DFT results

| Formula | Symmetry | Case | Theory | Distance from the Mn atom to its nearest neighbour, O (charge +2) [Å] |
|---|---|---|---|---|
| Cu2O | Pn-3m | interstitial Mn | r²SCAN | 2.10 |